Simulation summary

Compound & Symmetry & Case & Method & Result & experiment \\
\hline
Nb4HSe8 & P63/mmc & - & r2SCAN+rVV10 & average volume per atom 20.7 A^3/atom & - \\
ZnBe4Se5 & C2 & - & DD-r2SCANH with spin-orbit coupling & theoretical E$_{gap}$ 3.91 eV & - \\
Cs3SeS4 & P-1 & - & r2SCAN+rVV10 & average volume per atom 36.9 A^3/atom & - \\
tetragonal LaYN$_{2}$ & P4/nmm & - & r2SCAN+rVV10 & net spin moment 0.00 μB/atom & - \\
tetragonal Sc$_{2}$As & I4/mmm & - & r²SCAN & G-modulus 57 GPa; E 140 GPa & - \\
alpha-quartz silicon dioxide & - & - & r²SCAN & energy gain upon hole self-trapping 0.69 eV; hole polaron level above the VBM 2.04 eV & - \\
rhombohedral BaF$_6$Sn & R$\bar{3}$, No. 148 & - & r²SCAN & clamped-ion permittivity ε$_{∞}$ computed with the r2SCAN functional 2.33 & - \\
orthorhombic NH$_{4}$RbCd$_{2}$F$_{6}$ & Pmn2$_{1}$ & - & r2SCAN+rVV10 & average volume per atom 11.9 A^3/atom & - \\
rhombohedral Li$_{2}$BaMg$_{2}$Si$_{2}$ & R$\bar{3}$m & (0001)-oriented surface & r2SCAN+rVV10 & electron work function 1.62 eV & - \\
cubic CaHf$_{8}$Zr$_{12}$Nb$_{6}$N$_{27}$ & Fm$\bar{3}$m & neutral N vacancy, N-rich chemical potentials & PBEsol & defect formation energy 0.90 eV & - \\
beta-titanium tribromide & - & - & r2SCAN+rVV10 & density 4.23 g/cm^3; cohesive energy of the solid 3.78 eV per atom & TiBr3 (phase not stated): density 4.4 g/cm³, cohesive energy 3.41 eV per atom (heats of formation) \\
tetragonal Ta$_{2}$Co$_{5}$Rh & P4/mmm & (201)-oriented surface & r²SCAN & electron work function 4.91 eV & - \\